Computed values

Q: What does LAK on r2SCAN geometries give for an O atom (bonded to 3 Ga; 2.69 Å from the defect) (the lower in coupling of 2 such) at an O vacancy (charge +2; the missing O was bonded to 3 Ga; nearest metals Ga at 1.9 Å, Ga at 2.4 Å, Ga at 2.7 Å, Ga at 3.0 Å and Ga at 3.2 Å) in amorphous Ga2O3 (a-Ga2O3) (remark: such values missed their lab check; a learned potential made the glass)?
A: The ¹⁷O quadrupole coupling C_Q (eQV_zz/h) is 5.06 MHz.